First-principles data

Hf2ZrTiO8 [P-42m] (-1.5% biaxial strain in the (001) plane) was studied in DFT (LDA) (remark: doubtful), where its harmonic mean of the directional hole effective masses equals 2.381 m_0 and its ΔE vs. the undeformed cell equals 7.989 meV per atom.

Within DFT (PBE), orthorhombic strontium hafnate [Imma] (remark: doubtful) is found to have a harmonic mean of the directional hole effective masses of 2.224 m_0.

hexagonal ordered W0.5Mo0.5Se2 [P-6m2] was studied in DFT (LDA), where its harmonic mean of the directional hole effective masses equals 0.892 m_0.

orthorhombic ordered Ga0.6Al0.4As0.2Sb0.8 [Imm2] was studied in DFT (PBEsol) (remark: doubtful: the gap is so narrow that the bands may be inverted), where its harmonic mean of the directional hole effective masses equals 0.066 m_0.

orthorhombic magnesium metasilicate [Ibam] was studied in mBJ, where its harmonic mean of the directional hole effective masses equals 2.946 m_0.

Within DFT (PBEsol), a two-dimensional (2D) nanosheet of antimony triselenide (+2% uniaxial strain along the shortest lattice vector) (remark: doubtful) is found to have a harmonic mean of the directional hole effective masses of 0.868 m_0.

YSc4BN6 [P3m1] (on the lattice of YGa4BN6) was studied in DFT (PBEsol), where its harmonic mean of the directional hole effective masses equals 1.638 m_0.

Within DFT (PBE), orthorhombic BeCdSeTe [Pmm2] is found to have a harmonic mean of the directional hole effective masses of 0.231 m_0.

trigonal Bi2PbSb2Te7 [P3m1] was studied in DFT (LDA) (remark: doubtful: the gap is so narrow that the bands may be inverted), where its harmonic mean of the directional hole effective masses equals 0.064 m_0.

Within DFT (LDA), GaS [P63mc] is found to have a harmonic mean of the directional hole effective masses of 0.347 m_0.

LiAgCl2 [P4/mmm] was studied in vdW-DF (remark: doubtful), where its harmonic mean of the directional hole effective masses equals 0.757 m_0.

M'-yttrium tantalate [P2/c] ((100) biaxial strain, ε = +1.5%) was studied in DFT (PBEsol), where its harmonic mean of the directional hole effective masses equals 1.868 m_0, its ΔE vs. the undeformed cell equals 4.213 meV per atom and its mean in-plane stress (negative in compression) equals 3.863 GPa.